First-principles data

Formula  Symmetry  Theory  Remark  Result
monoclinic CaRuGe2  P21/m  r²SCAN  -  average Bader volume of Ca 14.3 Å^3; average Bader volume of Ru 20.9 Å^3; average Bader volume of Ge 22.0 Å^3
triclinic C18H13ClN2O2  P-1  r²SCAN+rVV10  -  conduction-band effective mass 2.70 m_e
monoclinic CaBiO3  C2/c  HSE06  -  computed smallest direct band-gap energy Eg,dir 2.02 eV; computed band gap in the presence of spin-orbit coupling 1.77 eV; computed lowest direct bandgap including spin-orbit interaction 1.92 eV
BaPtCuBi2  P21/m  r²SCAN+rVV10  -  wavelength of the dip in R(λ) 650 nm; dip reflectance 41 %
monoclinic RbUF5  P21/c  r²SCAN+U  -  net spin moment 0.29 μ_B/atom
monoclinic NaCa3Mg3FeSi8O24  P2  r²SCAN+U  -  iron 3d occupation number per atom 5.6; occupied Fe 3d band center relative to the valence band maximum -5.51 eV; silicon 3p occupation number per atom 0.9; occupied Si 3p band center relative to the valence band maximum -4.47 eV; oxygen 2p occupation number per atom 5.2; occupied O 2p band center relative to the valence band maximum -2.64 eV
orthorhombic PaTcH5  Immm  r²SCAN  -  maximum ρλ over the transport axes 138 ×10⁻¹⁶ Ω m²
RhPtAl2  P4/mmm  r²SCAN  -  width of the energy range where the principal components of Re ε differ in sign 0.00 eV; interband ε2 averaged over 800–2500 nm 22
monoclinic ZrTiPd2  P21/m  r²SCAN  -  shortest Ti–Pd distance 2.71 Å; shortest Zr–Pd distance 2.80 Å
tetragonal Sr2MnMoO6  I4/m  HSE06  -  computed smallest direct band-gap energy Eg,dir 1.95 eV
orthorhombic NiPd5Cu2  Pbam  r²SCAN  -  nickel 3d occupation number per atom 8.6; centroid of the occupied Ni 3d PDOS (EF = 0) -2.23 eV; palladium 4d occupation number per atom 9.4; centroid of the occupied Pd 4d PDOS (EF = 0) -2.66 eV; copper 3d occupation number per atom 9.8; centroid of the occupied Cu 3d PDOS (EF = 0) -2.14 eV
monoclinic La5Pt  Cm  r²SCAN  elastically unstable  elastic modulus c44 2.1 GPa; elastic modulus c55 10.0 GPa; elastic modulus c66 13.6 GPa; elastic modulus c15 -0.5 GPa; elastic modulus c25 -5.5 GPa; elastic modulus c35 -4.2 GPa